Formula  Symmetry  System  Method  Remark  Surface energy σ [J/m²]
Mo₅Nb₅Si₆  Cm, no. 8  (112̄) facet  DFT (r2SCAN)  -  2.39
GaTiZn₂  P4/mmm, no. 123  (113) facet  DFT (r2SCAN)  -  1.77
AsBaBiZn  I4/mmm, no. 139  (101) facet  DFT (r2SCAN)  perhaps lowered by a distortion  0.45
CuSb₄Sc₂  P4̄m2, no. 115  (111) facet  DFT (r2SCAN)  -  0.59